Calculated properties

[DFT-LDA] In6NSb2PAs2 (Cm, No. 8), biaxially strained by +2.4% in the (001) plane: average DOS within approximately ±0.4 eV of the Fermi level = 0.150 states/eV per atom